Calculated properties

HSE06 hybrid DFT gives a (10-11)-oriented surface of rhombohedral lutetium oxide (Lu2O3) (No. 167) (9.2 Å thick film) an electron affinity (EA) of 1.87 eV. Experimentally, Lu2O3 (Ia-3) has an electron affinity of 2 eV.